Formula & Symmetry & Theory & Result & observed \\
\hline
Sc4Mg5Ag2 & P2/m & r2SCAN & Sc 3d electron count per atom (filled states) 2.0; scandium 3d band centre (filled states only, Fermi level at zero) -1.17 eV; Ag 4d electron count per atom (filled states) 9.7; silver 4d band centre (filled states only, Fermi level at zero) -5.51 eV & - \\
SrNpZrO6 & P-31c & r2SCAN shifted to the HSE06 gap & ordinary refractive index at 589 nm 2.07; refractive index n_c at 589 nm 1.86 & - \\
Sc2Zn5In & Cmcm & r2SCAN & interband part of Im ε(ω) at a photon energy of 0.5 eV 91; interband part of Im ε(ω) at a photon energy of 0.75 eV 52; interband part of Im ε(ω) at a photon energy of 1 eV 37; interband part of Im ε(ω) at a photon energy of 1.25 eV 33; interband part of Im ε(ω) at a photon energy of 1.5 eV 24; interband part of Im ε(ω) at a photon energy of 2 eV 14 & - \\
TlRu(SO4)2 & R-3 & r2SCAN & total magnetic moment per atom 0.0 μB/atom & - \\
double perovskite strontium magnesium tungstate & I4/m & r2SCAN & W 5d electron count per atom (filled states) 3.1; occupied W 5d band centre relative to the VBM -4.16 eV; O 2p electron count per atom (filled states) 5.1; occupied O 2p band centre relative to the VBM -2.06 eV & - \\
Ba3Mn3N5 & P-1 & r2SCAN shifted to the HSE06 gap & calculated absorption onset relative to the band gap 0.07 eV; direct absorption onset at α = 10 μm⁻¹ 1.54 eV; α_direct at λ = 589 nm 30 per μm; ideal PCE at 0.5 μm absorber thickness (direct transitions only) 30.8 % & - \\
CaMg6Ga2 & P4/mmm & r2SCAN & color coordinate L* 89; a* coordinate in CIELAB color space 1; CIELAB yellow-blue coordinate b* 0.00; chroma in the CIE L*a*b* colour space 1 & - \\
HfRh2 & Pnma & r2SCAN & Hf 5d electron count per atom (filled states) 2.8; hafnium 5d band centre (filled states only, Fermi level at zero) -3.05 eV; Rh 4d electron count per atom (filled states) 8.3; rhodium 4d band centre (filled states only, Fermi level at zero) -2.63 eV & - \\
LaNi2Cu4 & I4/mmm & r2SCAN & plasma frequency 4.09 eV; rms Fermi velocity ⟨v_F²⟩^(1/2) 4.56 ×10⁵ m/s; resistivity–mean free path product (ρλ) 13.8 ×10⁻¹⁶ Ω m²; minimum plasma energy ħω_p 3.30 eV; largest principal plasma frequency 4.44 eV; product of resistivity and electron mean free path along the most favourable axis 11.8 ×10⁻¹⁶ Ω m² & - \\
ScMgB & P-3m1 & r2SCAN & reflectivity for light of wavelength 450 nm 60 %; reflectivity for light of wavelength 550 nm 74 %; reflectivity for light of wavelength 633 nm 68 %; reflectivity for light of wavelength 650 nm 66 % & - \\
Pd2In2Bi & P4/mbm & r2SCAN & reflectivity for light of wavelength 450 nm 67 %; reflectivity for light of wavelength 550 nm 73 %; reflectivity for light of wavelength 633 nm 72 %; reflectivity for light of wavelength 650 nm 72 % & - \\
Bi4V2O11 & P1 & r2SCAN shifted to the HSE06 gap with spin–orbit coupling & static index of refraction (electronic only) 2.13; high-frequency dielectric constant ε_∞ 4.55; optical constant n at 589 nm 2.22; Δn (long-wavelength limit) 0.094; birefringence at a wavelength of 589 nm 0.107; Abbe number V_d 18 & Bi2VO5.5 (alloy): refractive index = 2.42 (visible range, exact wavelength not stated; sol-gel film annealed at 650 C, spectroscopic ellipsometry) \\